DFT results

When the HoAu2 (001) surface in I4/mmm (4.5 Å slab) is calculated with DFT (PBEsol), the γ_surf is 1.1 J/m^2.

We ran DFT (PBEsol) on the (100) surface of CaMnFeGe2 in I-4m2 (5.8 Å film) and found that its γ_surf is 1.6 J/m^2.

We ran HSE06 hybrid DFT on the (11-20) surface of Sc4PtNi2Au in R-3m (4.6 Å film) (remark: doubtful: it includes the strain energy of another functional's geometry) and found that its γ_surf is 1.2 J/m^2.

When the Sr2CoCuP2 (11-20) surface in P-6m2 (3.9 Å slab) is calculated with MACE-MPA-0 (machine-learned potential), the γ_surf is 0.9 J/m^2.

We ran r2SCAN meta-GGA on the GdVO3 (100) surface in Pnma (5.6 Å slab) (remark: not the ground state; doubtful: it includes the strain energy of another functional's geometry) and found that its γ_surf is 1.5 J/m^2.

When the Ta2WN3 (11-20) surface in P-6m2 (7.3 Å slab) is calculated with r2SCAN+SOC (remark: doubtful: it includes the strain energy of another functional's geometry), the γ_surf is 2.7 J/m^2.

We ran r2SCAN meta-GGA on the (11-20) surface of TlSbTeO6 in P312 (10.6 Å film) and found that its γ_surf is 0.9 J/m^2.

When the (001) surface of Ti6C2O in P42/mnm (13.7 Å film) is calculated with MACE-MPA-0 (machine-learned potential), the γ_surf is 2.8 J/m^2.

We ran r2SCAN+rVV10 on the ZrGe2O6 (10-11) surface in P-31m (12.4 Å slab) and found that its γ_surf is 1.5 J/m^2.

We ran r2SCAN+SOC on the Sn5BiSe6 (010) surface in C2/m (12.4 Å slab) (remark: doubtful: it includes the strain energy of another functional's geometry) and found that its γ_surf is 0.2 J/m^2.

We ran r2SCAN meta-GGA on the SrSn2Te3 (010) surface in C2/m (13.7 Å slab) and found that its γ_surf is 0.4 J/m^2.

When the Y3AlSe2 (001) surface in Immm (19.0 Å slab) is calculated with HSE06 hybrid DFT (remark: doubtful: it includes the strain energy of another functional's geometry), the γ_surf is 1.0 J/m^2.

We ran r2SCAN meta-GGA on the Mg3Y3AgZn2 (10-10) surface in P-62m (19.4 Å slab) and found that its γ_surf is 1.3 J/m^2.

When the (010) surface of Li2TiO3 in C2/c (12.8 Å film) is calculated with WC (remark: doubtful: it includes the strain energy of another functional's geometry), the γ_surf is 2.2 J/m^2.

We ran WC on the ordered Na0.8Li0.2I (001) surface in Immm (11.2 Å slab) (remark: doubtful: it includes the strain energy of another functional's geometry) and found that its γ_surf is 0.2 J/m^2.

When the Ta3W2Mo (11-20) surface in P3m1 (9.1 Å slab) is calculated with PET-OMat-S (machine-learned potential), the γ_surf is 2.7 J/m^2.

We ran r2SCAN+D3(BJ) on the ScAgGa (10-10) surface in P-62m (6.4 Å slab) and found that its γ_surf is 1.8 J/m^2.

When the W2Mo (101) surface in I4/mmm (11.9 Å slab) is calculated with HSE03 (remark: doubtful: it includes the strain energy of another functional's geometry), the γ_surf is 4.0 J/m^2.

We ran r2SCAN meta-GGA on the Ta4Cr (100) surface in I4/m (7.2 Å slab) and found that its γ_surf is 3.1 J/m^2.

We ran SOGGA on the NiCuAl2 (11-20) surface in R3m (5.5 Å slab) (remark: doubtful: it includes the strain energy of another functional's geometry) and found that its γ_surf is 1.6 J/m^2.

When the (110) surface of NbV2Mo in P4/mmm (6.5 Å film) is calculated with optB88-vdW (remark: doubtful: it includes the strain energy of another functional's geometry), the γ_surf is 2.6 J/m^2.

We ran DFT (PBEsol) on the KTaN2 (110) surface in I-42d (4.1 Å slab) and found that its γ_surf is 1.7 J/m^2.

We ran r2SCAN meta-GGA on the ScPd2Ga (10-10) surface in P6_3/mmc (7.4 Å slab) and found that its γ_surf is 1.7 J/m^2.

When the (110) surface of CaRhZn in Pnma (11.1 Å film) is calculated with vdW-DF3-opt1 (remark: doubtful: it includes the strain energy of another functional's geometry), the γ_surf is 1.4 J/m^2.

When the ZrRh3Zn2 (10-10) surface in P-3m1 (11.3 Å slab) is calculated with r2SCAN+SOC (remark: doubtful: it includes the strain energy of another functional's geometry), the γ_surf is 2.1 J/m^2.

When the (010) surface of PbSn2Te3 in Immm (6.3 Å film) is calculated with r2SCAN meta-GGA, the γ_surf is 0.1 J/m^2.

We ran HSE06 hybrid DFT on the FeIr5 (010) surface in Cm (6.8 Å slab) (remark: doubtful: it includes the strain energy of another functional's geometry) and found that its γ_surf is 3.0 J/m^2.

When the SnPtO4 (010) surface in Cmmm (9.9 Å slab) is calculated with MACE-MPA-0 (machine-learned potential), the γ_surf is 0.8 J/m^2.

We ran r2SCAN meta-GGA on the LaZrSi (100) surface in P4/nmm (8.5 Å slab) and found that its γ_surf is 1.2 J/m^2.

We ran vdW-DF-cx on the Ba2PN3 (110) surface in Cmcm (16.4 Å slab) (remark: doubtful: it includes the strain energy of another functional's geometry) and found that its γ_surf is 1.0 J/m^2.

We ran r2SCAN+rVV10 on the NaGeP (11-20) surface in P6_3mc (9.0 Å slab) and found that its γ_surf is 0.9 J/m^2.

When the MgZr2N3 (001) surface in Pnma (14.3 Å slab) is calculated with r2SCAN meta-GGA, the γ_surf is 2.6 J/m^2.